{"formula": "Ca2BN2Br", "sg": "R-3m", "xc": "DFT-PBE", "volume [Å³/atom]": 19}
{"formula": "orthorhombic CaPt6B2", "sg": "Cmcm", "xc": "DFT-PBE", "volume [Å³/atom]": 17}
{"formula": "tetragonal Pb2Hg4CdF10", "sg": "I4/mmm", "case": "gap: HSE06, wavelength: 589, thickness: 500", "xc": "r2SCAN with independent particles and HSE06's gap", "spread of the onset of absorption between polarisations [eV]": 0.65, "absorption coefficient at 589 nm [per μm]": 0.00, "limiting solar efficiency of a film 500 nm thick [%]": 0.1, "electronic permittivity by independent particles": 3.82, "Abbe number": 19.7}
{"formula": "cubic SrCr3O4", "sg": "Pm-3n", "xc": "r2SCAN+U", "volume [Å³/atom]": 12}
{"formula": "orthorhombic Pd2Au2PbSb3", "sg": "Imm2", "xc": "DFT (r2SCAN)", "volume [Å³/atom]": 22}
{"formula": "triclinic KHSeO3", "sg": "P-1", "xc": "GW (G0W0 from r2SCAN)", "calculated band gap [eV]": 7.2}
{"formula": "monoclinic Cs2Ag2ZnP2", "sg": "C2/m", "xc": "DD-r2SCANH with spin-orbit coupling", "excess of the least direct gap over the band gap by DD-r2SCANH [eV]": 0.00}
{"formula": "UMoB4", "sg": "Cmmm", "case": "no spin", "xc": "DFT (r2SCAN)", "bulk modulus [GPa]": 260}
{"formula": "cubic ScNbOs2", "sg": "Fm-3m", "case": "(100) surface", "xc": "DFT (r2SCAN)", "work function [eV]": 3.5}
{"formula": "hexagonal SrAgP", "sg": "P-6m2", "xc": "DFT (r2SCAN)", "energy of formation [eV/atom]": -0.8}
{"formula": "hexagonal LaPtBi", "sg": "P-62m", "case": "no spin", "xc": "DFT-PBE", "energy of formation [eV/atom]": -0.9}
{"formula": "KLaFeO3Br", "sg": "P4/nmm", "xc": "r2SCAN+U+rVV10", "energy of formation [eV/atom]": -2.4}
{"formula": "hexagonal W2Ni3Be", "sg": "P63/mmc", "xc": "DFT-PBE", "shear modulus [GPa]": 125.2, "Young's modulus [GPa]": 323}
{"formula": "Mg2PtBr2", "sg": "P-3m1", "xc": "r2SCAN+rVV10", "volume [Å³/atom]": 23}
{"formula": "tetragonal LuOI", "sg": "P4/nmm", "xc": "an optimally tuned hybrid (PBE-based, with a spin-orbit correction)", "calculated excess of the least direct gap over the band gap, by the optimally tuned hybrid [eV]": 0.27}
{"formula": "tetragonal Cs2ThF6", "sg": "I4/mmm", "xc": "hybrid DFT (HSE06)", "calculated band gap [eV]": 7.5}
{"formula": "tetragonal CsEuTa2O7", "sg": "P4/mmm", "xc": "DFT (r2SCAN)", "net moment [μB/atom]": 0.5}
{"formula": "scheelite-type ZrSiO4", "xc": "DFT (r2SCAN)", "density [g/cm³]": 5.15, "energy above competing phases [meV/atom]": 69, "cohesive energy [eV/atom]": 6.97, "experiment": "density 5.19 g/cm³ (scheelite type)"}
{"formula": "monoclinic CuMnF4", "sg": "P21/c", "xc": "r2SCAN+U", "energy of formation [eV/atom]": -2.4}
{"formula": "tetragonal ordered Hg0.25Zn0.75S", "sg": "I-42m", "xc": "hybrid DFT (HSE06)", "calculated least direct gap [eV]": 2.38}
{"formula": "spinel MgCo2O4", "xc": "DFT (r2SCAN)", "volume [Å³/atom]": 9}
{"formula": "orthorhombic CsLuHf2O6", "sg": "Immm", "case": "gap: HSE06, wavelength: 589, thickness: 500", "xc": "r2SCAN+rVV10 with independent particles and HSE06's gap, at 589 nm", "refractive index at 589 nm, if that lies below the direct gap": 1.84, "birefringence at 589 nm, if that lies below the direct gap": 0.092}
{"formula": "monoclinic Ca2CrSbO6", "sg": "P21/m", "xc": "r2SCAN+U", "calculated least direct gap [eV]": 2.24}
{"formula": "CsPbBrCl2 perovskite", "sg": "P4/mmm", "xc": "r2SCAN+rVV10", "volume [Å³/atom]": 37}
{"formula": "ZnHfTeO6", "sg": "P42nm", "xc": "r2SCANh", "volume [Å³/atom]": 12}
{"formula": "NdNiO3", "sg": "Pnma", "xc": "r2SCAN+U", "remark": "4f moments left out", "net moment [μB/atom]": 0.2}
{"formula": "tetragonal Bi2PoO2", "sg": "I4/mmm", "xc": "r2SCAN+rVV10", "energy of formation [eV/atom]": -0.9}
{"formula": "cubic ZnBeS2", "sg": "F-43m", "xc": "DFT (r2SCAN)", "density [g/cm³]": 3.38, "energy above competing phases [meV/atom]": 51, "cohesive energy [eV/atom]": 3.85}
{"formula": "triclinic TiSCl", "sg": "P1", "xc": "r2SCAN+U+rVV10", "calculated band gap [eV]": 1.1}
{"formula": "calcite CaCO3", "sg": "R-3c", "xc": "diffusion Monte Carlo on cohesion (with LDA's fixed nodes, against r2SCAN)", "correction by diffusion Monte Carlo to the cohesive energy [eV per atom]": -0.10}
{"formula": "cubic BaTe", "sg": "F-43m", "xc": "DFT (r2SCAN)", "density [g/cm³]": 3.67, "cohesive energy [eV/atom]": 3.95, "experiment": "BaTe (Fm-3m): cohesive energy 707 kJ/mol (heats of formation); BaTe (phase not stated): density 5.13 g/cm³ (cubic)"}
{"formula": "tetragonal LaGa2", "sg": "I41/amd", "xc": "DFT (r2SCAN)", "density [g/cm³]": 6.48, "energy above competing phases [meV/atom]": 23, "cohesive energy [eV/atom]": 4.00, "states at Fermi level [per eV per atom]": 0.57}